Computed values

crystal & symmetry & case & functional & remark & result \\
\hline
ThTa2O7 & P-1 & neutral Th vacancy, 40-atom cell, from the pure elements & BEEF-vdW & doubtful: it includes the strain energy of another functional's geometry & formation energy 17.03 eV \\
Ti3V2C5 & - & (010) film, about 8 Å thick, with Cr for the outermost Ti & HSE06 hybrid DFT & - & net magnetic moment 0.28 μB per atom \\
ZrMo4 & I4/m & - & r2SCAN meta-GGA & - & lattice constant a 7.222 Å; lattice constant c 3.197 Å; density 9.462 g/cm³; mean distance to the nearest neighbour 2.750 Å; shortest distance between two atoms 2.727 Å \\
InTi$_{8}$ & I4/mmm & (001) face, t$_{film}$ = 5.9 Å & SG4 & - & work function 3.74 eV \\
AgC$_{4}$N$_{3}$ & Ima2 & palladium at the silver position (Pd$_{Ag}$), 1 out of 4 & rVV10 & - & lattice constant a 8.578 Å; lattice constant b 9.973 Å; lattice constant c 5.609 Å; mean distance from the doped site to its 3 nearest neighbours 2.075 Å; change in volume per atom -2.386 % \\
W$_{4}$NbCN$_{4}$ & P3m1 & arsenic at the nitrogen position (As$_{N}$) (site 2 of 4), 1 out of 16 & r2SCAN meta-GGA & - & density of states within about 0.4 eV of the Fermi level 0.284 states/eV per atom \\
Ni$_{2}$PtMo & I4/mmm & - & r2SCAN meta-GGA & - & density of states within about 0.2 eV of the Fermi level 0.756 states/eV per atom; mean Fermi velocity 3.622 10⁵ m/s \\
Al$_{4}$CuNi$_{2}$ & Amm2 & (010) face, t$_{film}$ = 6.9 Å & PET-OMat-S (machine-learned potential) & - & surface energy 1.79 J/m² \\
WV$_{5}$Ta$_{4}$C$_{5}$ & P3m1 & zirconium at the tantalum position (Zr$_{Ta}$) (site 2 of 4), 25% Zr substitution & HSE06 hybrid DFT & - & density of states within about 0.4 eV of the Fermi level 0.362 states/eV per atom \\
HgCd$_{3}$S$_{3}$Se & Cm & gold at the mercury position (Au$_{Hg}$), 1 out of 4 & DFT-LDA & doubtful: it includes the strain energy of another functional's geometry & substitution energy 1.45 eV \\
CoCdC$_{2}$O$_{6}$ & R-3 & - & LDA+U & - & largest spin moment on one atom 2.725 μB \\
AlGaInP$_{3}$ & Pm & germanium at the gallium position (Ge$_{Ga}$) (site 1 of 2), 1 out of 4 & r2SCAN meta-GGA & doubtful & net spin moment of the cell 0.333 μB; largest spin moment on one atom 0.057 μB \\